{"compound": "cyclo[CCCH(O)CHCH]_ad + O_ad → cyclo[CCCCH(O)CH]_ad + OH_ad on the (101̄5) surface of Ru", "method": "optB88-vdW//rev-vdW-DF2", "remark": "not checked against measurements", "reaction energy (each species adsorbed separately) [eV]": 0.51}
{"compound": "CH₃CH₂CH₂CH₃* → CH₃CH₂CH₂CH₂* + H* on the Si-terminated C54-TiSi₂(111) surface", "method": "optB88-vdW//rev-vdW-DF2", "remark": "not checked against measurements", "reaction energy (each species adsorbed separately) [eV]": 0.23}
{"compound": "elementary step Al(CH₂CHCH₂)* + * → Al* + CH₂CHCH₂* on IrAl(110) (Al/Ir termination)", "method": "optB88-vdW//rev-vdW-DF2", "remark": "this method puts whole depositions too far uphill", "reaction energy (each species adsorbed separately) [eV]": -0.12}
{"compound": "F/NH-terminated a-Si₃N₄ (4.3 F/nm², 4.3 NH/nm²)", "system": "etch step (*N)SiF3 + COF2(g) → *N(COF) + SiF4(g) (COF2 breaking the last Si-N back bond; once the site has reacted with 2 HF), Si site with initial Si-F bond lengths of 1.57, 1.58 and 1.58 Å and Si-N of 1.67 Å, cleavage of the 1.67 Å bond, 1.16 nm² surface cell", "method": "rev-vdW-DF2//r2SCAN+rVV10", "remark": "not checked against measurements; its edge-sharing tetrahedra may be unusually reactive; one patch of a glass that a learned potential made; one site of one small amorphous model; the surface is metastable, as it has a lower form", "reaction energy (from the separated reactants to the separated products) [eV]": -0.94, "reaction energy (from the separated reactants to the adsorbed products, before desorption) [eV]": -1.27, "desorption energy of the gaseous product [eV]": 0.33}
{"compound": "elementary step MoOCl₄* + SiH₃* → MoOCl₃* + SiH₃Cl* on Si-terminated tetragonal MoSi₂(112)", "method": "rev-vdW-DF2", "remark": "this method puts whole depositions too far uphill; the surface itself rearranges", "reaction energy (each species adsorbed separately) [eV]": -0.17}
{"compound": "reaction N2* → 2 N* on N/Ti-terminated TiN(100)", "method": "rev-vdW-DF2", "remark": "not checked against measurements", "reaction energy (each species adsorbed separately) [eV]": 2.48}
{"compound": "the reaction AlCl3* → AlCl2* + Cl* on Cu(111)", "method": "optB88-vdW//rev-vdW-DF2", "remark": "this method puts whole depositions too far uphill", "reaction energy (each species adsorbed separately) [eV]": 0.19}
{"compound": "reaction Ir(C2H4)(Cp)* → Ir(C2H4)* + (Cp)* on Ir(111)", "method": "RPBE//rev-vdW-DF2", "remark": "this method puts whole depositions too far uphill", "reaction energy (each species adsorbed separately) [eV]": -0.57}
{"compound": "reaction CF3C(O)2CHC(CF3)O* → hfac* + O* on Rh(111)", "system": "hfac: hexafluoroacetylacetonate", "method": "optB88-vdW//rev-vdW-DF2", "remark": "not checked against measurements", "reaction energy (each species adsorbed separately) [eV]": -0.79}
{"compound": "the reaction Si2H6* → 2 SiH3* on Mo(111)", "method": "r2SCAN+rVV10//rev-vdW-DF2", "remark": "not checked against measurements", "reaction energy (each species adsorbed separately) [eV]": -3.78}
{"compound": "reaction RuH* → Ru* + H* on Ru/Si-terminated CsCl-type RuSi(110)", "method": "rev-vdW-DF2", "remark": "this method puts whole depositions too far uphill", "reaction energy (each species adsorbed separately) [eV]": 0.25}
{"compound": "methyl-functionalized amorphous SiO₂ (model of SiOCH) with 2.8 Si-CH₃/nm² and 1.4 OH/nm²", "system": "reaction [C2H3O2]* + Ru(chd)(CO)3 → [C2H3O2]Ru(chd)(CO)2* + CO (Ru(chd)(CO)3 = tricarbonyl(1,3-cyclohexadiene)ruthenium) at a full inhibitor layer of acetic acid (bound by AcOH + OH* → C2H3O2* + H2O; 0.7 per nm²), supercell area of 1.45 nm²", "method": "ωB97M-V//r2SCAN+rVV10", "remark": "not checked against measurements; one patch of a glass that a learned potential made; the slab may have a lower form", "reaction energy (from the separated reactants to the adsorbed products) [eV]": 0.76, "reaction energy (from the separated reactants to the separated products) [eV]": 0.88}